First-principles data

Ag2HfTeO6 (Fm-3m) / r2SCAN / mean atomic volume: 12.4 Å3/atom
C5H6O2 (P2_1/c), at 3 GPa / rVV10 / lowest zone-center optical phonon frequency (negative if imaginary): 58.47 cm-1